Q: What does r2SCAN+rVV10 give for La₂Sc₂CBi₂ (I4/mmm) (remark: metallic, and in good metals electrons carry most of the heat)?
A: The bulk-to-shear modulus ratio is 1.74, the speed of sound (longitudinal) is 4.14 km/s, the v_t is 2.36 km/s, the average speed of sound is 2.62 km/s, the T_D is 265 K and the κ_min is 0.57 W/mK.

Task: estimate the r2SCAN+rVV10 result for KAuSe₂ (potassium gold selenide) (P4/mbm).
Answer: bulk-to-shear modulus ratio 1.99, speed of sound (longitudinal) 2.78 km/s, v_t 1.52 km/s, average speed of sound 1.70 km/s, T_D 169 K and κ_min 0.36 W/mK

Task: estimate the DFT (r2SCAN) result for scheelite-type MoEuO₄.
Answer: bulk-to-shear modulus ratio 2.05, speed of sound (longitudinal) 4.62 km/s, v_t 2.51 km/s, average speed of sound 2.80 km/s, T_D 347 K and κ_min 0.93 W/mK

Task: estimate the DFT (r2SCAN) result for Sc6C2O (C2/m) (remark: metallic, and in good metals electrons carry most of the heat).
Answer: bulk-to-shear modulus ratio 1.64, speed of sound (longitudinal) 7.10 km/s, v_t 4.11 km/s, average speed of sound 4.56 km/s, T_D 531 K and κ_min 1.3 W/mK

Q: What does DFT (r2SCAN) give for Ti3PtAl2N (Fd-3m) (remark: metallic, and in good metals electrons carry most of the heat)?
A: The bulk-to-shear modulus ratio is 1.52, the speed of sound (longitudinal) is 7.05 km/s, the v_t is 4.17 km/s, the average speed of sound is 4.62 km/s, the T_D is 576 K and the κ_min is 1.5 W/mK.

Task: estimate the DFT (r2SCAN) result for intermetallic RbPb (I4₁/acd).
Answer: bulk-to-shear modulus ratio 1.67, speed of sound (longitudinal) 1.95 km/s, v_t 1.13 km/s, average speed of sound 1.25 km/s, T_D 105 K and κ_min 0.19 W/mK

Task: estimate the r2SCAN+U result for CoSr₂O₃Cl (P2₁/m).
Answer: bulk-to-shear modulus ratio 1.94, speed of sound (longitudinal) 4.98 km/s, v_t 2.75 km/s, average speed of sound 3.07 km/s, T_D 364 K and κ_min 0.93 W/mK

Q: What does r2SCAN+U give for ZnMnF4 (Pnc2)?
A: The bulk-to-shear modulus ratio is 3.26, the speed of sound (longitudinal) is 5.45 km/s, the v_t is 2.54 km/s, the average speed of sound is 2.86 km/s, the T_D is 371 K and the κ_min is 1.1 W/mK.